an m-HfO2 (010) slab in vacuum (P21/c, 6 cation layers) (with 1 HCl taken up on each face per 26 Å² cell) was studied in r2SCAN+rVV10 (remark: not checked against measurements), where its avg. cation Bader charge, cation layer no. 1 from surface, avg. of both faces equals 2.60 e, its avg. cation Bader charge, cation layer no. 2 from surface, avg. of both faces equals 2.65 e and its avg. cation Bader charge, cation layer no. 3 from surface, avg. of both faces equals 2.65 e.
Within a collision-limit estimate on PBE0-D3(BJ), the gas-phase reaction BiCl2(SH) → BiCl2 + SH (remark: not checked against measurements) is found to have a log10 of an upper bound on the high-pressure rate constant in s⁻¹ at 200 °C of -7.7, a log10 of an upper bound on the high-pressure rate constant in s⁻¹ at 300 °C of -3.3 and a log10 of an upper bound on the high-pressure rate constant in s⁻¹ at 400 °C of -0.3.
An O atom (bonded to 2 In and 2 Zn; 3.44 Å from the defect) at interstitial H (charge +1; as a hydroxyl; nearest metals Ga at 2.5 Å, Zn at 2.6 Å, Zn at 2.7 Å, In at 2.7 Å and Zn at 3.1 Å) in amorphous InGaZnO4 was studied in r2SCAN meta-GGA (remark: such values missed their lab check; a learned potential made the glass), where its nuclear quadrupole coupling constant C_Q of ¹⁷O equals -1.60 MHz and its electric field gradient asymmetry parameter equals 0.86.
The reaction B-C + H2 → B-H + H-C of one molecule with one B-C bond in amorphous SiBCN (hydrogen content 8 at.%, cell composition Si28B24N54C8H10) (at one 1.55 Å bond picked as typical, with the attacked B bonded to 2 N and 1 C, and the leaving C to 2 B and 2 Si at angles of 99°, 111° and 118° to the bond) was studied in r2SCAN+rVV10 (remark: this method missed its lab check on reaction energies; the glass is a bond-switching model; this glass's gap and easiest reactions may be those of defects), where its ΔrE relative to the infinitely separated molecule and glass, negative if exoergic equals 1.11 eV.
The reaction Si2H6(g) → SiH3* + SiH3* (dissociative adsorption) at two top atoms that surface each other across a trough (bare Si and bare Si) on otherwise H-covered Si(110) (1.25 nm² cell) was studied in r2SCAN+rVV10 (remark: this method missed its lab check on barriers; a barrierless path may exist), where its transition-state energy relative to the adsorbed state equals 0.48 eV, its ΔETS with reactants at infinite separation as reference equals 0.22 eV, its activation energy for the back reaction equals 2.59 eV and its energetic span δE, max(Ej − Ei) with state j after state i equals 0.48 eV.
A freestanding NW (wire axis ∥ [2-1-10], D = 0.62 nm) of Ru in P63/mmc, No. 194 (6 atoms per repeat) was studied in PBEsol on rescaled r2SCAN geometries (remark: functionals differ widely on its moments), where its N(EF) equals 1.78 states/(eV atom).
A sodium interstitial defect in alpha-quartz SiO2 in P3221, No. 154 was studied in DD-RSH-CAM (remark: a lower state may be missing; this method missed its lab check on levels), where its full width at half maximum of the emission band at room temperature for hole capture at charge 0 equals 1.20 eV.
Within r2SCAN+rVV10, Mo(CO)6/β-Si3N4(0001) with 6.0 NH2 and 6.0 NH per nm² (coverage 0.67 per nm², intact) is found to have an E_def(surface) of 0.01 eV, an E(adsorbate in adsorbed geometry) − E(relaxed free adsorbate) of 0.01 eV, an adsorbate-surface interaction energy E_int at the adsorbed geometry of -0.45 eV and a ΔEc,nl on adsorption (nonlocal dispersion term) of -0.32 eV.
Within HSE06 on r2SCAN geometries, interstitial Mo in amorphous AlN (charge +2, Fermi level at mid-gap, mean over cells' lowest sites) (remark: not checked against measurements; a learned potential made the glass) is found to have a solution energy relative to a free Mo atom of -2.21 eV.
Within r2SCAN ΔSCF, an O atom (neighbours Ga at 1.84 Å (which has 4 O), Zn at 1.96 Å (4 O), In at 2.01 Å (5 O); 2.9 Å from the defect) at an O vacancy holding one H (charge +1; as H on metal; the missing O was bonded to 2 In and 2 Zn; nearest metals Zn at 1.7 Å, In at 2.5 Å, In at 2.7 Å, Zn at 2.8 Å and Ga at 3.1 Å) in amorphous indium gallium zinc oxide with an atomic ratio of In:Ga:Zn = 5:1:3 (remark: not checked against measurements; a learned potential made the glass; includes a lasting rearrangement of the glass; without the cell's charged background, about 0.2 eV higher per unit of positive charge) is found to have an O 1s BE shift vs. mean O BE of the defect-free film of -0.04 eV.
the elementary step SiH4* → SiH3* + H* on N(CH3)2-covered Mo(110) with 4.5 preadsorbed N(CH3)2 per nm² (1.12 nm² cell) was studied in harmonic transition-state theory on optB88-vdW//rev-vdW-DF2 (remark: the same calculation in rev-vdW-DF2 missed its lab check on clean surfaces' barriers; the layer rearranges into a higher form than its reference, and a lower one may exist; an adsorbed state may be short-lived; it may split as it lands), where its base-10 logarithm of the forward reaction rate constant in s⁻¹ at 200 °C equals 12.1, its base-10 logarithm of the forward reaction rate constant in s⁻¹ at 300 °C equals 12.3 and its base-10 logarithm of the forward reaction rate constant in s⁻¹ at 400 °C equals 12.5.
Within r2SCAN meta-GGA, shear displacement of 1/2[1-10] across the (111) slip plane in ZnTe in F-43m, No. 216 (in the shuffle set, with 10×10²⁰ free holes per cm³) (remark: not checked against measurements) is found to have an unstable SFE with both in-plane and out-of-plane relaxation of 652 mJ/m² and a fractional slip displacement at the energy maximum, with lateral as well as normal relaxation of 0.5.
Within transition-state theory on optB88-vdW//r2SCAN+rVV10 (no better than guessing on published processes), the initial uptake of B2H6 with no inhibitor on Si(100)-(2×1), with one Cl on each dimer atom versus amorphous SiO2 with 4.1 OH per nm² (precursor at 10 Pa) (remark: r2SCAN+rVV10 missed its lab check on sticking probabilities; first steps on ideal surfaces, not a film's selectivity; one patch of a glass that a learned potential made; the limits are for a further step that takes 1 s or no time; the slab has a lower form; this approach missed its lab check on selectivity) is found to have a log10(uptake rate on Cl-terminated Si / uptake rate on SiO2) at 400 °C (lower bound) of -14.6, a log10(uptake rate on Cl-terminated Si / uptake rate on SiO2) at 500 °C (lower bound) of -14.4, a log10(uptake rate on Cl-terminated Si / uptake rate on SiO2) at 600 °C (lower bound) of -14.3, an upper limit of log10 selectivity (ratio of uptake rates) for Cl-terminated Si over SiO2 at 400 °C of -7.8, an upper limit of log10 selectivity (ratio of uptake rates) for Cl-terminated Si over SiO2 at 500 °C of -6.8 and an upper limit of log10 selectivity (ratio of uptake rates) for Cl-terminated Si over SiO2 at 600 °C of -5.9.